Computed values

crystal & symmetry & system & functional & calculated VBM–CBM gap [eV] \\
\hline
Pb2CaSb2 & I4/mmm & 4 GPa & revPBE & 0.00 \\
Li6NBr3 & I4/m & initial symmetry: Cm (No. 8) & PBE+D3(BJ) & 2.19 \\